Computed values

Formula, Symmetry, Theory, Electron effective mass at 15° from the b axis [m0], Conduction-band effective mass at 18° from the normal to the (001) plane [m0], Effective electron mass at 9° to the a direction [m0]
BaZr(IO3)6, P-1, DFT-r2SCAN, 1.2, 2.2, 10